First-principles data

DD-r²SCANH predicts that CaTeF6 (Fm-3m, No. 225) has a calculated smallest direct gap of 8.397 eV.

PBEsol+DMFT gives BaIr2Ni (R3m) a largest lasting moment of a d shell in the paramagnet of 0.174 μB, a largest instantaneous moment of a d shell of 1.028 μB and a mass enhancement of the quasiparticles of 1.191.

DFT-HSE06 gives Al3CuRh2W2 (P4mm, No. 99) (on the lattice of W2Ag2CuAl3) a density of states within about 0.2 eV of the Fermi level of 0.385 states/eV per atom.

DFT-r2SCAN gives PdTi5 (Cmmm, No. 65) a formation energy of -0.18 eV per atom.

DFT-r2SCAN predicts that CrTi2 (Cmcm, No. 63) (at 4 GPa) has a density of states within about 0.2 eV of the Fermi level of 1.282 states/eV per atom.

DFT-HSE06 gives Rh5Ni (P4/mmm) (+2% uniaxial strain along [001], other dimensions held) (remark: without LO-TO splitting) a highest zone-center phonon frequency of 256 cm⁻¹.

DFT-r2SCAN predicts that Ga3PAs2 (P3m1, No. 156) (+1% uniaxial strain along [0001]) has a mean transverse strain of -0.158 %.

DFT-r2SCAN gives Zn2CuZr3 (P4/mmm, No. 123) a lowest optical phonon at the zone centre (negative if imaginary) of 92.73 cm⁻¹.

DFT (LDA) gives FeHCl6 (C2/m, No. 12) (at 2 GPa) a net magnetic moment of 0.00 μB per atom.

r²SCAN+D3(BJ) predicts that AlInSeS (P3m1, No. 156) has a highest zone-centre vibration of the computed cell of 394.1 cm⁻¹.

DFT (LDA) gives InGeP (Cm, No. 8) a formation energy of 0.20 eV per atom.

PET-OMAD-S (machine-learned potential) predicts that antifluorite Rh2As has a longitudinal speed of sound in a polycrystal of 5.267 km/s, a transverse speed of sound in a polycrystal of 2.590 km/s and an elastic Debye temperature of 349.4 K.